First-principles data

With r2SCAN+rVV10, we obtain for a surface W atom (bonded to 10 W, and to 2 O and Ru of the adsorbate; 0.1 Å above the adsorbate-free surface's top heavy atom) beside reacted RuO4 (split into Ru (on W) and 4 × O (on W)) on pristine tungsten (110) substrate (surface coverage 0.88 nm⁻²) (remark: other products may be lower) a shortest W-W bond distance of 2.72 Å, a largest bond length d(W–W) of 3.23 Å, a closest W–O contact distance to the adsorbate of 2.06 Å, a largest W(surface)–O(adsorbate) bond distance of 2.09 Å and a bond length between surface W and adsorbate Ru of 2.85 Å.